DFT results

The reaction Sc* + F* + Hacac(g) → Sc(acac)* + HF(g) at a top Sc atom (originally bonded to 5 F) on ScF3(100) at its fivefold site (1.62 nm² cell) was studied in RPBE//r²SCAN+rVV10 (remark: not checked against measurements), where its reaction energy of the ligand's uptake equals -0.15 eV. Within ωB97M-V//ωB97X-D3(BJ), the reaction AsH2(SiH3)⁺(g) → AsH2⁺(g) + SiH3(g) (remark: not checked against measurements) is found to have a dissociation energy at 0 K of 3.20 eV. Within ωB97M-V/SMD//B3LYP-D4 with 12 explicit outer waters, [Ga(C6H5O)(H2O)5]²⁺ dissolved in water (octahedral, singlet, ligand bound by 1 phenolic O; ligand, in any protonation state: phenolate) is found to have a total intrinsic atomic orbital charge on the outer waters of 0.72 e. the aqueous-phase hydrolysis of the Y-O linkage by water in the Y(OH)2(H2O)-OY(OH)2(H2O) cluster representing Y2O3 (3 further explicit waters, in pure water, hydrolysis) was studied in PBE0-D3(BJ)/SMD//B3LYP-D4 (remark: this method missed its lab check; the change with temperature is unreliable; rough, as its top isn't a saddle; the metal has fewer neighbors than in many solids, so may react far more easily than its film; the metal may hold too few waters; ωB97M-V's barriers on metals are below measured ones; forms with a further bridge, which can be much lower, were left out), where its log10 of the Eyring rate per bond in s⁻¹ (80 °C, in pure water) equals 8.9 and its log10 of the Eyring rate per bond in s⁻¹ (160 °C, in pure water) equals 9.6.